DFT results

W$_{2}$Mo$_{2}$SeTe$_{7}$ [#6] by r2SCAN+D3(BJ) → unit cell dimension a 6.218 Å, unit-cell edge length b 3.465 Å, lattice parameter c 14.11 Å
hcp germanium [#194], (0001) slab, slab thickness = 5.0 Å by LDA → work function Φ 4.28 eV; vs measured: Ge (Fd-3m): work function = 4.4 eV (300 K, undoped)